Formula & System & Method & Remark & Result \\
\hline
B-for-Si substitution in the near-interface region of SiO₂ on polar-oriented 4H-SiC & 1.5 Å into the amorphous SiO2 from interface 2, the C face, (000-1), of 4H-SiC against SiO2, at a site bonded to 1 C + 3 O & HSE06 & one site in one model; this method missed its lab check; includes rebonding & vertical 0 → -1 trap level referenced to the VBM of 4H-SiC 2.46 eV; E_relax after vertical transition (0 → -1) 1.34 eV; ΔQ (0/-1) 2.5 amu^½ Å \\
a C vacancy near the interface of Al2O3 on 4H-SiC(0001) & 1.4 Å into the 4H-SiC from interface 1, the Si face, (0001), of 4H-SiC against Al2O3, at a site bonded to 4 Si & HSE06 & one site in one model; a metastable level; the defect moves or rebonds away from this site; this method missed its lab check & vertical +2 → +1 trap level referenced to the VBM of 4H-SiC 2.83 eV; E_relax after vertical transition (+2 → +1) 0.71 eV; vertical +1 → +2 trap level referenced to the VBM of 4H-SiC 1.40 eV; E_relax after vertical transition (+1 → +2) 0.72 eV; ΔQ (+2/+1) 2.3 amu^½ Å \\